Computed values

[r2SCAN meta-GGA] SnTc(PO4)2 (C2/m): size of the spin moment per technetium atom with spin-orbit interaction included = 1.67 μB
[r2SCAN meta-GGA] Y3CoAu (C2/m): size of the spin moment per cobalt atom with spin-orbit interaction included = 0.96 μB
[r2SCAN meta-GGA] Hf2MnNi9 (P4/mmm): size of the spin moment per manganese atom with spin-orbit interaction included = 3.71 μB, net spin moment with SOC = 5.69 μB per formula unit
[r2SCAN+U] RbNaPu2I8 (P2/m): size of the spin moment per plutonium atom with spin-orbit interaction included = 4.75 μB, net spin moment with SOC = 9.72 μB per formula unit
[r2SCAN+rVV10] Cs3AcPu2Se6 (C2/m): size of the spin moment per plutonium atom with spin-orbit interaction included = 4.67 μB
[r2SCAN+U] PuTiO5 (C2/m): size of the spin moment per plutonium atom with spin-orbit interaction included = 1.65 μB
[r2SCAN+U] CsW(PO4)2 (C2/m): size of the spin moment per tungsten atom with spin-orbit interaction included = 0.44 μB
[r2SCAN meta-GGA] Cm2GeMoO8 (I-4): magnitude of the Cm spin magnetic moment with spin-orbit coupling = 6.30 μB
[r2SCAN meta-GGA] CrMnRuSn (F-43m): size of the spin moment per chromium atom with spin-orbit interaction included = 3.12 μB, size of the spin moment per manganese atom with spin-orbit interaction included = 3.86 μB, size of the spin moment per ruthenium atom with spin-orbit interaction included = 0.36 μB, net spin moment with SOC = 1.05 μB per formula unit
[r2SCAN+rVV10] Na2TlNpCl6 (R3): size of the spin moment per neptunium atom with spin-orbit interaction included = 3.56 μB, net spin moment with SOC = 3.88 μB per formula unit
[r2SCAN meta-GGA] Pd14PtTe (Amm2): size of the spin moment per platinum atom with spin-orbit interaction included = 0.14 μB, net spin moment with SOC = 2.78 μB per formula unit
[r2SCAN+rVV10] Ag2MnSnSe4 (Pmn21): size of the spin moment per manganese atom with spin-orbit interaction included = 4.24 μB
[r2SCAN+U] UVO5 (Pbcm): size of the spin moment per uranium atom with spin-orbit interaction included = 0.80 μB
[r2SCAN+rVV10] EuThTe6 (Amm2): size of the spin moment per europium atom with spin-orbit interaction included = 6.66 μB, net spin moment with SOC = 6.53 μB per formula unit
[r2SCAN meta-GGA] Sr2NpZrO6 (C2/m): size of the spin moment per neptunium atom with spin-orbit interaction included = 2.44 μB
[r2SCAN meta-GGA] TaCoP (Pnma): size of the spin moment per cobalt atom with spin-orbit interaction included = 0.72 μB, net spin moment with SOC = 0.74 μB per formula unit
[r2SCAN+rVV10] Fr2LiGdAt6 (Fm-3m): size of the spin moment per gadolinium atom with spin-orbit interaction included = 6.99 μB
[r2SCAN+U] Sr2CaNpO6 (P21/c): size of the spin moment per neptunium atom with spin-orbit interaction included = 0.97 μB, net spin moment with SOC = 0.95 μB per formula unit
[r2SCAN meta-GGA] HfTaFe (I4mm): size of the spin moment per tantalum atom with spin-orbit interaction included = 0.22 μB, size of the spin moment per iron atom with spin-orbit interaction included = 1.57 μB, net spin moment with SOC = 0.86 μB per formula unit
[r2SCAN+rVV10] 4Hc-TaSe2 (P63mc): size of the spin moment per tantalum atom with spin-orbit interaction included = 0.27 μB, net spin moment with SOC = 0.54 μB per formula unit
[r2SCAN+rVV10] Rb2TlCu2Cl6 (P-1): size of the spin moment per copper atom with spin-orbit interaction included = 0.32 μB, net spin moment with SOC = 0.99 μB per formula unit
[r2SCAN+rVV10] RbNp2Br7 (Cmmm): size of the spin moment per neptunium atom with spin-orbit interaction included = 3.62 μB, net spin moment with SOC = 7.76 μB per formula unit
[r2SCAN meta-GGA] TiNiPd2Pt2 (Pmc21): size of the spin moment per nickel atom with spin-orbit interaction included = 0.39 μB, net spin moment with SOC = 0.42 μB per formula unit
[r2SCAN meta-GGA] KNiUS3 (Cmcm): size of the spin moment per nickel atom with spin-orbit interaction included = 0.66 μB, size of the spin moment per uranium atom with spin-orbit interaction included = 1.58 μB, net spin moment with SOC = 0.91 μB per formula unit